r2SCAN run on amorphous InGaZnO4 of low density (5.53 g/cm³), O atom (bonded to 3 Ga; 2.97 Å from the defect) at an O vacancy holding one H (charge -1; as H on metal; the missing O was bonded to 1 In, 1 Ga and 1 Zn; nearest metals Zn at 1.8 Å, In at 2.4 Å, Ga at 2.8 Å, In at 2.9 Å and Zn at 3.0 Å) (remark: not checked against measurements; a learned potential made the glass; metals trap two of the electrons, and in HSE06 such forms are almost never as stable as charge +1; includes a lasting rearrangement of the glass; without the cell's charged background, about 0.2 eV higher per unit of positive charge; with the core hole its sign may differ) finished: initial-state O 1s binding-energy shift (relative to its element's mean in the defect-free film) = 0.28 eV, initial-state O 1s binding-energy shift (relative to the same atom without the defect) = -0.12 eV